| compound | case | theory | remark | initial-state contribution to the O 1s binding energy shift from the average over O atoms in the defect-free film [eV] | defect-induced initial-state shift in the O 1s binding energy of the same atom [eV] |
|---|---|---|---|---|---|
| amorphous InGaZnO4 | O atom (bonded to 2 Ga and 2 Zn; 3.42 Å from the defect) at an O vacancy holding two H (charge +2; as one H on metal and a hydroxyl; the missing O was bonded to 2 Ga and 1 Zn; nearest metals Ga at 2.0 Å, Zn at 2.1 Å, Ga at 2.5 Å, Ga at 3.1 Å and In at 3.4 Å) | DFT (r2SCAN) | not checked against measurements; a learned potential made the glass; without the cell's charged background, about 0.2 eV higher per unit of positive charge; with the core hole its sign may differ | 0.99 | 0.29 |